Calculated properties

## Sn2Ge2SSe3 (Pm)
r2SCAN+rVV10 results
distance from tin to the closest atom in its first coordination shell: 2.625 Å
longest Sn–neighbour distance in the first coordination sphere: 2.755 Å

## monoclinic SnIrTe4 (C2/m)
DFT-r2SCAN results
distance from tin to the closest atom in its first coordination shell: 2.930 Å
longest Sn–neighbour distance in the first coordination sphere: 2.965 Å

## wurtzite-kesterite AZTS
DFT-HSE06 results
distance from tin to the closest atom in its first coordination shell: 2.401 Å
longest Sn–neighbour distance in the first coordination sphere: 2.412 Å

## SnSi3 (Cm)
DFT-HSE06 results
distance from tin to the closest atom in its first coordination shell: 2.555 Å
longest Sn–neighbour distance in the first coordination sphere: 2.601 Å

## In4SnO8 (C2/m)
DFT-r2SCAN results
distance from tin to the closest atom in its first coordination shell: 2.009 Å
longest Sn–neighbour distance in the first coordination sphere: 2.132 Å

## foordite tin niobate
DFT-r2SCAN results
distance from tin to the closest atom in its first coordination shell: 2.158 Å
longest Sn–neighbour distance in the first coordination sphere: 2.374 Å

## SnSi4Ge2C (Cm)
DFT-r2SCAN results
distance from tin to the closest atom in its first coordination shell: 2.551 Å
longest Sn–neighbour distance in the first coordination sphere: 2.614 Å